1. bare Si(100), with buckled dimers (p(2×2)), recoil ejection of Si from the surface, kick 50° from the outward normal at a random open azimuth to the Si atom, which has 3 Si-Si bonds to the surface and is outermost, 1.18 nm² cell at 0 K, one trajectory after a recoil of 14.27 eV: r2SCAN molecular dynamics normal translational energy En of Si at time 8.31 fs 5.49 eV, normal translational energy En of Si at time 17.1 fs 4.59 eV, normal translational energy En of Si at time 26.47 fs 3.47 eV, normal translational energy En of Si at time 37.39 fs 2.44 eV, normal translational energy En of Si at time 50.84 fs 1.57 eV, normal translational energy En of Si at time 69.37 fs 0.70 eV